DFT results

Calculations on Cr1 Ga1 Ir2 (P4/mmm) with r2SCAN yield a 4p orbital population per Ga atom (occupied states) of 2.3 and a normalized first moment of the occupied Ga 4p projected density of states about EF of -5.16 eV. With r2SCAN, we obtain for As1 O6 Sc1 Sr2 (Fm3̄m) a 3d orbital population per Sc atom (occupied states) of 1.3, an occupied Sc 3d band center relative to the valence band maximum of -3.06 eV, a 4s orbital population per As atom (occupied states) of 0.6, an occupied As 4s band center relative to the valence band maximum of -9.11 eV, a 4p orbital population per As atom (occupied states) of 1.1 and an occupied As 4p band center relative to the valence band maximum of -5.38 eV. Calculations on TiTaC2 (R-3m) with r2SCAN yield a 3d orbital population per Ti atom (occupied states) of 2.7, a normalized first moment of the occupied Ti 3d projected density of states about EF of -3.78 eV, a 5d orbital population per Ta atom (occupied states) of 3.7, a 2p orbital population per C atom (occupied states) of 3.4 and a normalized first moment of the occupied C 2p projected density of states about EF of -4.21 eV. Calculations on C₁₄H₁₄Cl₂N₄Zn (P2₁) with r²SCAN+rVV10 yield a 3d orbital population per Zn atom (occupied states) of 10, an occupied Zn 3d band center relative to the valence band maximum of -4.92 eV, a 2p orbital population per C atom (occupied states) of 2.8, an occupied C 2p band center relative to the valence band maximum of -4.37 eV, a 2p orbital population per N atom (occupied states) of 3.2 and an occupied N 2p band center relative to the valence band maximum of -4.80 eV. Calculations on C6H6BIO2 (P-1) with r²SCAN+rVV10 yield a 2p orbital population per C atom (occupied states) of 2.9, an occupied C 2p band center relative to the valence band maximum of -4.34 eV, a 1s orbital population per H atom (occupied states) of 0.6, an occupied H 1s band center relative to the valence band maximum of -6.07 eV, a 2p orbital population per B atom (occupied states) of 1.3 and an occupied B 2p band center relative to the valence band maximum of -5.48 eV. With r2SCAN, we obtain for Ag1 Pd1 Pt1 Y1 (Pmmm) a 4d orbital population per Y atom (occupied states) of 2.1, a normalized first moment of the occupied Y 4d projected density of states about EF of -3.78 eV, a 4d orbital population per Pd atom (occupied states) of 9.3, a normalized first moment of the occupied Pd 4d projected density of states about EF of -3.47 eV, a 5d orbital population per Pt atom (occupied states) of 9.1 and a normalized first moment of the occupied Pt 5d projected density of states about EF of -3.60 eV. With r2SCAN, we obtain for F5 H1 Hg2 (Cmcm) a 5d orbital population per Hg atom (occupied states) of 9.9, an occupied Hg 5d band center relative to the valence band maximum of -4.02 eV, a 1s orbital population per H atom (occupied states) of 0.2, an occupied H 1s band center relative to the valence band maximum of -7.37 eV, a 2p orbital population per F atom (occupied states) of 5.7 and an occupied F 2p band center relative to the valence band maximum of -2.85 eV. Calculations on Ge1 Ni2 Y6 (Immm) with r2SCAN yield a 4d orbital population per Y atom (occupied states) of 2.1, a normalized first moment of the occupied Y 4d projected density of states about EF of -1.64 eV, a 3d orbital population per Ni atom (occupied states) of 8.9, a normalized first moment of the occupied Ni 3d projected density of states about EF of -2.10 eV, a 4s orbital population per Ge atom (occupied states) of 1.4 and a normalized first moment of the occupied Ge 4s projected density of states about EF of -8.56 eV. With r²SCAN+rVV10, we obtain for C11H19N3O3 (P1) a 2p orbital population per C atom (occupied states) of 2.7, an occupied C 2p band center relative to the valence band maximum of -4.78 eV, a 1s orbital population per H atom (occupied states) of 0.7, an occupied H 1s band center relative to the valence band maximum of -5.08 eV, a 2p orbital population per O atom (occupied states) of 4.7 and an occupied O 2p band center relative to the valence band maximum of -2.88 eV. With r2SCAN, we obtain for As4 Co6 Sc1 (P6̄m2) a 4p orbital population per As atom (occupied states) of 3.8 and a normalized first moment of the occupied As 4p projected density of states about EF of -5.07 eV. Calculations on C₇H₇NO₄Se (P2₁2₁2₁) with r²SCAN+rVV10 yield a 2p orbital population per C atom (occupied states) of 2.6, an occupied C 2p band center relative to the valence band maximum of -4.93 eV, a 1s orbital population per H atom (occupied states) of 0.5, an occupied H 1s band center relative to the valence band maximum of -6.65 eV, a 2p orbital population per O atom (occupied states) of 4.7 and an occupied O 2p band center relative to the valence band maximum of -3.54 eV. Calculations on Ba1 Ca1 Cu1 Ga1 (R3m) with r²SCAN+rVV10 yield a 4p orbital population per Ga atom (occupied states) of 3.3 and a normalized first moment of the occupied Ga 4p projected density of states about EF of -1.76 eV.